With DFT (PBEsol), we obtain for Pb2HgSnTeSe3 in Pm (at 3 GPa) an atomic volume of 26.2 Å^3/atom.
Calculations on SiGeS4 in I-4 (-1% isotropic strain within the (100) plane) with SevenNet-l3i5 (machine-learned potential) yield an atomic volume of 24.0 Å^3/atom.
Calculations on PuPt in Pm-3m with MACE-MPA-0 (machine-learned potential) yield an arithmetic mean of the Voigt and Reuss shear moduli of 17.00 GPa, a Hill Young's modulus E_H of 48.37 GPa, a total energy with respect to the Cmcm structure of 48.90 meV per atom, a Poisson's ratio ν_H in the Hill approximation of 0.422, a longitudinal wave velocity of the polycrystalline aggregate of 2.755 km s⁻¹ and a speed of sound (shear waves, polycrystal) of 1.009 km s⁻¹.
With r2SCAN meta-GGA, we obtain for SrCaSe4 in Imma (remark: doubtful: it includes the strain energy of another functional's geometry) an energy relative to the ordered C2/m structure of -1.701 meV per atom.
With MACE-MPA-0 (machine-learned potential), we obtain for Si3Ge5 in R3m (-1.5% isotropic strain within the (0001) plane) a total energy per atom referenced to zero strain of 5.649 meV per atom and an average in-plane stress (tensile positive) of -2.783 GPa.
Calculations on Ca3WO6 in Fm-3m with r2SCAN meta-GGA (remark: doubtful) yield an effective mass of electrons of 0.90 mₑ.
With r2SCAN meta-GGA, we obtain for ErZrCo2 in Fm-3m a density of electronic states g(E) within roughly 0.2 eV on either side of the Fermi level of 0.424 states/eV per atom, an average v_F of 5.267 10⁵ m/s, a spin polarization near the Fermi level of 35.24 % and a largest local magnetic moment (spin contribution) of 2.685 μ_B.
With GLLB-SC, we obtain for BaSrZrTiO6 in F-43m (uniaxial [001] strain of +3%) (remark: doubtful) a directional harmonic mean hole mass ⟨1/m_h*⟩⁻¹ of 1.693 mₑ.
Calculations on SrAg2Pb2 in P4/nmm with OFR2 yield an E_form of -0.25 eV/atom.
With GAM, we obtain for C6H6INO in P2_1 (P = 1.5 GPa) (remark: doubtful: the cell may not be fully relaxed) an effective mass of electrons of 4.91 mₑ.
Calculations on Ag2PtF6 in P-3m1 with rev-vdW-DF2 yield an effective mass of electrons of 1.25 mₑ.
With PET-OMat-S (machine-learned potential), we obtain for PdPt4Ni3 in I4/mmm an arithmetic mean of the Voigt and Reuss shear moduli of 74.59 GPa, a Hill Young's modulus E_H of 199.9 GPa, a C11 of 286.5 GPa, a C12 of 182.6 GPa, a C13 of 171.1 GPa and a C33 of 255.6 GPa.
Calculations on Na2PbI4 in Cmmm with SCAN+rVV10 yield a computed band-gap energy of 3.09 eV.
Calculations on MgSbSe3 in R-3 with r²SCAN+D3(BJ) yield an atomic volume of 26.4 Å^3/atom.
Calculations on VTaFe4 in F-43m with DFT (PBEsol) (remark: doubtful) yield an E_form of -0.18 eV/atom.
Calculations on ZnAl2O4 in Cmcm with vdW-DF3-opt1 yield a computed band-gap energy of 3.56 eV.
Calculations on FeRu2 in P21/m with DFT (PBEsol) yield a mass per unit volume of 11.44 g/cm3, a ⟨d_NN⟩ of 2.576 Å, an a of 3.635 Å, a unit-cell edge length b of 3.705 Å, a lattice constant c of 5.848 Å and a β (conventional cell) of 108.1 °.
Calculations on Ru11Si5 in Pm-3m (in the Fe11Si5 lattice) with r2SCAN meta-GGA yield a Poisson's ratio ν_H in the Hill approximation of 0.420.
With r2SCAN meta-GGA, we obtain for Lu3C2 in P-3m1 (in the Sc3C2 lattice) a ⟨d_NN⟩ of 2.296 Å and an average distance from the Lu site to its first coordination shell of 2.357 Å.
With rev-vdW-DF2, we obtain for MnO4 in P2/m (alternating spin-up and spin-down (001) planes) an a of 4.440 Å, a unit-cell edge length b of 2.665 Å, a lattice constant c of 4.577 Å, a mass per unit volume of 3.797 g/cm3 and a ⟨d_NN⟩ of 1.604 Å.
Calculations on Cu2STe in R3m (P = 3 GPa) with DFT (PBEsol) yield a density of electronic states g(E) within roughly 0.4 eV on either side of the Fermi level of 0.647 states/eV per atom.
Calculations on Cs6OSe2 in P-3m1 (at 0.5 GPa) with HSE06 hybrid DFT yield a computed minimum direct band gap of 2.967 eV and a directional harmonic mean hole mass ⟨1/m_h*⟩⁻¹ of 1.171 mₑ.
Calculations on LiBrF6 in R-3m with HSE06 hybrid DFT yield a computed band-gap energy of 5.06 eV.
Calculations on SrLaAgSe3 in C2/m with HSE06 hybrid DFT yield a computed minimum direct band gap of 1.771 eV.